Computed values

HCl adsorbed on C-precovered (9.3 nm⁻²) Al-terminated Al$_{3}$Ta(110), in-plane cell area 1.4 nm² by rev-vdW-DF2 (remark: the surface itself rearranges; an adsorbed state may be short-lived; the layer has a lower arrangement that the search missed; the search may have missed a lower arrangement of the layer; may include a further rebuilding of the surface) -> adsorbate-induced work function change 0.23 eV, highest unscaled harmonic adsorbate frequency ω$_{max}$ 1955 cm-1